Computed values

formula	theory	d(O_ads–Mo_surf), shortest [Å]	d(P_ads–Mo_surf), shortest [Å]	oxygen–phosphorus bond length in the adsorbate [Å]
PO_ads on molybdenum (110)	rev-vdW-DF2	2.07	2.41	1.77